Simulation summary

gaseous SnMe3(NHMe); PBE0-D3(BJ); dipole moment 0.96 D; E(HOMO) -6.08 eV; calculated HOMO–LUMO gap 5.69 eV; ZPE 423.3 kJ/mol; standard molar entropy at 298 K 455 J/(mol K); harmonic IR peak position of the most intense band 777 cm^-1
gaseous CuC5H7N2, the monomer of Cu3(C5H7N2)3 (C5H7N2 has SMILES Cc1cc(C)[n-]n1), from the crystal with space group P-1, 2 formula units per primitive cell; rev-vdW-DF2; dipole moment 3.91 D
gaseous GaCl(NH2)2, name: diamidochlorogallium; ωB97M-V without VV10//ωB97X-D3(BJ); dipole moment 2.76 D
gaseous Rh(CH3NC(CH3)NCH2)(CO)2; ωB97X-D3(BJ); dipole moment 3.38 D